Computed values

When technetium at the aluminum position in corundum (Al2O3) (charge +2, spin 1, about C1 symmetry, nucleus: Tc with 6 O at 1.85 to 1.99 Å, part of the defect and with the most spin) is calculated with HSE06 hybrid DFT (remark: not checked against measurements; the sign means little, as η is near 1), the quadrupole coupling constant CQ of ⁹⁹Tc is 41.6 MHz and the EFG asymmetry parameter η is 0.90. We ran harmonic transition-state theory on optB88-vdW//rev-vdW-DF2 on the reaction chd* → cyclo[CH2CHCHCHCHCH]* + H* on Mo(110) precovered with 1.7 PhEt per nm² (1.75 nm² cell, PhEt: ethylbenzene, chd: 1,3-cyclohexadiene) (remark: the same calculation in rev-vdW-DF2 missed its lab check on clean surfaces' barriers; the layer rearranges into a higher form than its reference, and a lower one may exist; the search may have missed a lower arrangement of the layer; may be too fast, as any rise to the separated fragments isn't counted) and found that its log10 k_fwd (s⁻¹) at 200 °C is 10.9, its log10 k_fwd (s⁻¹) at 300 °C is 11.4 and its log10 k_fwd (s⁻¹) at 400 °C is 11.7. When Si0.5Ge0.5(100) with the buckled-dimer p(2×2) reconstruction, originally bare, with an adsorbed Cl density of 4.9 atoms nm⁻² (1.23 nm² cell) is calculated with r2SCAN+rVV10 (remark: one random arrangement of the alloy), the back-bond scission count per cell is 0. When the band of the bend of OH bonded to three La (mixed with the antisymmetric La-O stretch of O bonded to Hf and three La; skeletal bend at La bonded to eight O; the 4th highest in wavenumber of 4 such; one mode per cell) at the reacting site before the step O-H* + O-HfCl3* → (O)2HfCl2* + HCl (earlier: HfCl4 binds at O-H and loses Cl as HCl) on hexagonal La2O3(0001) hydroxylated to 10.0 OH groups per nm² (1.2 nm² cell) is calculated with DFT (PBEsol) (remark: not checked against measurements; one of several forms of this termination; less sure, as it couples to atoms that were held), the integrated IR absorption intensity per cell, polarised along the surface normal is 0.9 km/mol. When the wet-etch scission of the Si-Si bond of the phosphorus-doped silicon model cluster Si(OH)3-SiH2PH2 by HF2⁻ (3 further explicit waters, etchant at 1 mol/L, associative path) is calculated with ωB97M-V/SMD//B3LYP-D4 (remark: this method missed its lab check), the Gibbs free energy of the reactant complex relative to the separated reactants at 25 °C is 9.3 kJ mol⁻¹, the relative Gibbs energy of TS1 (Si-F bond forming and H transfer, 25 °C, separated reactants taken as zero) is 45.8 kJ mol⁻¹, the Gibbs energy change from the separated reactants to the first intermediate (adduct) at 25 °C is 34.2 kJ mol⁻¹, the relative Gibbs energy of TS2 (Si-Si cleavage, 25 °C, separated reactants = 0) is 53.3 kJ mol⁻¹, the ΔG of the second intermediate vs. separated reactants (bond broken, new group bound to the center, 25 °C) is 30.7 kJ mol⁻¹ and the product-complex free energy at 25 °C, referenced to the free reactants is -110.8 kJ mol⁻¹. We ran HSE06 hybrid DFT on V_O defect in amorphous In-Ga-Zn oxide, In/Ga/Zn = 5/1/6 (mean over sites) (remark: a learned potential made the glass; not checked against measurements; the RPA puts such levels lower in energy; leaves out sites that trap nothing, so probably too deep for the whole film; some of its traps are shallow in r2SCAN, and may ionise in a larger cell) and found that its +2/0 transition level below the conduction band, with both charges kept at one site is -0.09 eV. When the reaction O-AlMeCl* + NH3 → O-AlCl(NH2)* + CH4 (co-reactant's ligand exchange; following O-H* + AlMe2Cl → O-AlMeCl* + CH4; the grafted Al is bonded to one O and one OH of the surface) on α-cristobalite SiO2(101) terminated by 4.9 non-geminal single silanol groups per nm² (1.63 nm² cell) is calculated with transition-state theory on rev-vdW-DF2//r2SCAN+rVV10 (remark: r2SCAN+rVV10 missed its lab check on barriers), the log10 of the reaction rate per free site in s⁻¹ from the gas at 1 Torr and 300 °C is 0.7, the log10 of the reaction rate per free site in s⁻¹ from the gas at 1 Torr and 400 °C is 0.8, the base-10 logarithm of the rate constant (s⁻¹) at 100 °C, with the adsorbed state as the initial state is -3.7, the base-10 logarithm of the rate constant (s⁻¹) at 200 °C, with the adsorbed state as the initial state is -0.5, the base-10 logarithm of the rate constant (s⁻¹) at 300 °C, with the adsorbed state as the initial state is 1.6 and the base-10 logarithm of the rate constant (s⁻¹) at 400 °C, with the adsorbed state as the initial state is 3.1. We ran PBEsol on r2SCAN geometries on substitutional Zn on the Ni site in amorphous Ni50Zr50 (mean over sites) (remark: the same calculation in r2SCAN missed its lab check; a learned potential made the glass; only 1 site gave a value; sites were chosen for an easy hop of the host's atom) and found that its Ea(vacancy hop) − Ea(Ni self-hop), from barrier difference minus vacancy binding is -0.04 eV. When the reactant complex of the gas-phase ligand exchange NiCp(NO) + AlCl3 → NiCl(NO) + AlCpCl2 (singlet) is calculated with PBE0-D3(BJ)//ωB97X-D3(BJ) (remark: not checked against measurements; spin-contaminated), the ΔH_298 with respect to the isolated reactants is -50.5 kJ mol⁻¹. When H interstitial in amorphous In-Ga-Zn-O (In:Ga:Zn = 1:2:1) is calculated with r2SCAN + transition-state theory (remark: a learned potential made the glass; the activation energy is too high, to judge by measurements), the std. dev. over samples of the defect's diffusion activation energy, q = +1, 100–400 °C is 0.20 eV. We ran RPBE ΔSCF on r2SCAN+rVV10 geometries on a Cl atom (bonded to 3 Cu of the surface; one of 3 alike) of reacted BiCl3 (split into Bi (on Cu) and 3 × Cl (on Cu)) on pristine Cu(111) (coverage 1.14 per nm²) (remark: not checked against measurements; other products may be lower) and found that its Cl 2p3/2 BE shift (after adding the work function of the surface without adsorbates, reference: Cl attached to Bi in BiCl3 vapor) is -2.30 eV. When interstitial O in NbSi2 (P6222) (under 1 bar each of H2O and H2, if no compound forms) is calculated with r2SCAN+rVV10 on rescaled r2SCAN geometries (remark: not checked against measurements), the log10 of the equilibrium concentration of dissolved O in atoms per host atom at 100 °C is -26.7, the log10 of the equilibrium concentration of dissolved O in atoms per host atom at 400 °C is -15.8 and the log10 of the equilibrium concentration of dissolved O in atoms per host atom at 800 °C is -10.6. When the removal of one surface atom as SrF2(g) on tetragonal SrTiO3(001) (SrO termination), clean at the outset, carrying 7.4 adsorbed HF per nm² (1.21 nm² cell) is calculated with r2SCAN+rVV10 (remark: not checked against measurements; a rebuilt layer, which a real surface needn't reach; an upper bound), the E_removal (easiest site found, any ligands from the surface) is 4.54 eV. When the gas-phase protolysis AlCl3 + CH3CH2OH → Al(CH3CH2O)Cl2 + HCl is calculated with r2SCAN-D4//ωB97X-D3(BJ), the H(products) − H(reactants) at 298 K is 13.3 kJ mol⁻¹. When the aqueous conversion of [Co(C2H6NO)(H2O)4]²⁺ (octahedral, singlet, ligand bound by 1 alcohol O and 1 amine N) to [Co(C2H7NO)(OH)(H2O)3]²⁺ (octahedral, singlet, ligand bound by 1 alcohol OH and 1 amine N, protonated at coordinated alcohol O) (balanced by liquid water; ligand, in any protonation state: ethanolamine) is calculated with ωB97M-V/SMD//B3LYP-D4 with 12 explicit outer waters and a learned potential's vibrations (remark: not checked against measurements; unsure by about 10 kJ/mol), the standard Gibbs energy change (ΔG°, 25 °C) is 11.0 kJ mol⁻¹. We ran rev-vdW-DF2 on RhF6 adsorbed on Rh(111) precovered with 7.9 CO per nm² (1.01 nm² cell) and found that its sum of net atomic Bader charges over the adsorbate is -1.23 e, its work function change upon adsorption, ΔΦ is 0.74 eV and its wavenumber of the stiffest harmonic adsorbate mode is 635 1/cm. When the reaction Y* + 3 F* + CO(g) → Y vacancy + YF3(CO)(g) at a top Y atom (originally bonded to 8 F) on YF3(010) (1.66 nm² cell) is calculated with rev-vdW-DF2//r2SCAN+rVV10 (remark: not checked against measurements), the energy change of the overall reaction per etched atom is 5.08 eV. When a free-standing (001) film of 6 cation layers cut from antipolar orthorhombic (Pbca) ZrO2 (indexed on a 10.1 × 5.3 × 5.1 Å cell, bare, doped with 2 Al for Zr and 1 O vacancy per 53 Å² cell, dopants in the outermost cation layer) is calculated with r2SCAN on r2SCAN+rVV10 geometries (remark: the same calculation in r2SCAN+rVV10 missed its lab check; the doped film is only metastable with the dopants in the middle; includes a rearrangement of a face with the dopants in the middle), the energy of segregation from the centre of the film (negative if exothermic) is -0.977 eV per Al. When a Ga atom (bonded to 5 O; 2.42 Å from the defect) at an O vacancy (charge +2; the missing O was bonded to 2 In, 1 Ga and 1 Zn; nearest metals In at 2.1 Å, Ga at 2.4 Å, In at 2.7 Å, Zn at 2.7 Å and In at 3.5 Å) in amorphous phase of In-Ga-Zn-O with 2:1:1 cation stoichiometry is calculated with r2SCAN meta-GGA (remark: not checked against measurements; a learned potential made the glass; without the cell's charged background, about 0.2 eV higher per unit of positive charge; with the core hole its sign may differ), the initial-state chemical shift of the Ga 1s binding energy from its mean in the defect-free film is 0.38 eV and the initial-state gallium 1s core-electron binding energy minus that of the same atom without the defect is 0.23 eV. We ran DD-PBE0 on HSE06 geometries on C on O's site next to Ca on Hf's site in monoclinic HfO2 (P21/c) (charge 0, spin 1, on the O site with 3 Hf at a mean 2.08 Å, about C1 symmetry, nucleus: O with 3 Hf at 2.02 to 2.10 Å, 2.67 Å from the atom with the most spin) and found that its isotropic hyperfine interaction with the oxygen-17 nucleus is -11.0 MHz, its anisotropic ¹⁷O hyperfine coupling constant b (A∥ = a + 2b) is -4.01 MHz and its ∫(ρ↑ − ρ↓) dV over the atom's Voronoi cell is 0.052 electrons. We ran ωB97X-D3(BJ) on the reactant complex of the gas-phase ligand exchange Nb((CH3)3CN)(N(CH3)2)3 + BCl3 → Nb((CH3)3CN)(N(CH3)2)2Cl + BCl2N(CH3)2 (singlet) and found that its B–N distance (bond formed in the reaction) is 1.55 Å and its B-N Mayer bond order (bond formed by the reaction) is 0.89. When a pair made of a substitutional tin dopant and the copper interstitial in diamond cubic Si (charge 0, spin 1/2, about C2v symmetry, nucleus: Si with 3 Si at 2.34 to 2.37 Å, 1 Cu at 2.44 Å and 1 Sn at 2.59 Å, 2.44 Å from the atom with the most spin, mean of 2 alike) is calculated with PBEsol on HSE06 geometries (remark: probably depends on the cell's size; the isotropic part lacks core polarization), the isotropic hyperfine constant a(²⁹Si) is -27.2 MHz and the ²⁹Si anisotropic HFCC A_aniso (A∥ = A_iso + 2A_aniso) is 0.08 MHz. When an In atom (bonded to 5 O at 2.04 to 2.54 Å) in amorphous phase of In-Ga-Zn-O with 4:1:1 cation stoichiometry (defect-free, quenched sample 7) is calculated with r2SCAN meta-GGA (remark: such values missed their lab check, which had only other elements; a learned potential made the glass), the ¹¹⁵In NMR quadrupolar coupling parameter C_Q is 171 MHz and the EFG asymmetry parameter η is 0.66. When ZnEt2 adsorbed on bare 4H-SiC(11-20) (coverage 0.93 per nm², intact) is calculated with ωB97M-V//r2SCAN+rVV10 (remark: the same calculation in r2SCAN+rVV10 missed its lab check; at best metastable, as a reacted form is lower in r2SCAN+rVV10), the energy of adsorption, negative when adsorption is favorable is -3.04 eV. When O at the Σ9 (221)[1-10] symmetric tilt boundary in body-centred cubic W (interstitial, 1.11 solute atoms per nm²) is calculated with r2SCAN + Landauer transport (remark: this method missed its lab check on pure metals' clean boundaries; may not be converged), the solute-induced increase in specific grain boundary resistance is 0.010 fΩ m², the resistance–area product (RA) is 1.85 fΩ m², the mean reflection coefficient for electrons is 60.7 % and the Landauer conductance per unit cross-sectional area is 0.3276 ×10¹⁵ S/m². When a pair made of oxygen at the nitrogen position and the hydrogen interstitial in beta-Si3N4 (on the N site with 3 Si neighbours at a mean 1.73 Å, net spin 0 μB at charge +2 and 1 μB at charge +1) is calculated with DD-r2SCAN (remark: one charge is never the lowest (negative U); the pair isn't bound at some charges; the carrier changes its orbital on the way; other motions may carry the capture; such barriers missed their lab check, and real ones can be far lower), the ΔEb for e⁻ capture (Marcus), initial charge state +2 is 0.03 eV. When gaseous LaCp2Br (name: bromobis(cyclopentadienyl)lanthanum) is calculated with ωB97X-D3(BJ), the smallest lanthanum–carbon internuclear separation (central atom to ligand) is 2.765 Å, the longest center-to-ligand La–C distance is 2.783 Å, the La–Br separation is 2.796 Å, the min ∠(Br–La–Cp) is 115 °, the largest Br–La–Cg angle (Cg = Cp ring centroid) is 116 ° and the cyclopentadienyl–lanthanum–cyclopentadienyl angle is 129 °. We ran B3LYP-D4/C-PCM on the breaking of the Si–N bond by two molecules of aqueous HF in a Si(NH2)(OH)2-NH2 cluster representing silicon nitride (3 further explicit waters, etchant at 1 mol/L, its parts already together, associative path) (remark: this method missed its lab check; ωB97M-V's Si-N barriers are far below those from measured etch rates) and found that its Gibbs free energy at 25 °C of the upper point relative to the lower point (points taken from the ωB97M-V barrier) is 37.6 kJ mol⁻¹. We ran r2SCAN+rVV10 on the band of the wag of NH2 bonded to Ga (4 modes per cell) at the reacting site before the step N-H* + HfCl4 → N-HfCl3* + HCl on GaN(10-10), with one NH2 on each top Ga and one H on each top N (1.0 nm² cell) and found that its intensity-weighted average harmonic wavenumber is 698 1/cm and its ω_harm (D in place of H) is 518 1/cm. We ran r2SCAN meta-GGA on an O vacancy near the interface of amorphous Al2O3 on β-Ga2O3(-201) (6.0 Å into the β-Ga2O3 from interface 1) (remark: one site in one model; a metastable level in HSE06; the same calculation in HSE06 missed its lab check) and found that its (+2/+1) charge transition level above the VBM of β-Ga2O3 is 2.59 eV and its (+1/0) charge transition level above the VBM of β-Ga2O3 is 1.98 eV. We ran RPBE//r2SCAN+rVV10 on the reaction HCl(g) → Cl(surface) + 1/2 H2(g) on initially bare Ir(100), after adsorbing 0.9 Cl per nm² (1.18 nm² cell) (remark: r2SCAN+rVV10 missed its lab check) and found that its average ΔE of reaction over the coverage range from zero to the present coverage is -0.71 eV. We ran ωB97M-V/SMD//B3LYP-D4 on Ge–Ge bond cleavage by water in the Ge cluster model GeH2(GeH3)-GeH3 in the aqueous phase (2 further explicit waters, in pure water, an alternative to the lowest path found, direct path with no adduct) (remark: this method missed its lab check; rough, as a constrained structure stands in for a saddle; ωB97M-V's barriers for Ge and SiGe are far above those from measured etch rates) and found that its activation free energy at 25 °C (largest rise from the reactants or any earlier minimum) is 177.2 kJ mol⁻¹.